DFT results

| Formula | Symmetry | Case | Method | Result |
|---|---|---|---|---|
| PbSi$_3$Ge$_4$ | P3m1, #156 | - | HSE06 | N(E) within ~0.2 eV of E$_F$ 0.110 states/eV per atom |
| Zr$_4$RuPd | P4/mmm, #123 | - | TM | N(E) within ~0.2 eV of E$_F$ 0.819 states/eV per atom |
| YZrTe | P4/nmm | on the lattice of ScZrTe | HISS | N(E) within ~0.2 eV of E$_F$ 0.429 states/eV per atom |
| ReMoSSe3 | P3m1 | - | LDA | N(E) within ~0.2 eV of E$_F$ 0.584 states/eV per atom |
| MgScCu$_4$ | F$\bar{4}$3m, #216 | +2% axial strain in the [111] direction | PBEsol | N(E) within ~0.2 eV of E$_F$ 0.536 states/eV per atom; total energy per atom referenced to zero strain 3.237 meV/atom; uniaxial stress (+ tensile, − compressive) 3.544 GPa |
| HfCuSi$_2$ | P4/nmm, #129 | - | WC | N(E) within ~0.2 eV of E$_F$ 0.393 states/eV per atom |
| TaIn3 | I4/mmm | - | optB88-vdW | N(E) within ~0.2 eV of E$_F$ 0.362 states/eV per atom; average Fermi velocity 3.429 10⁵ m/s |
| YInSc$_2$Te$_2$ | P4mm, #99 | +1.6% (001) biaxial strain, out-of-plane dimension fixed | HSE06 | N(E) within ~0.2 eV of E$_F$ 0.583 states/eV per atom |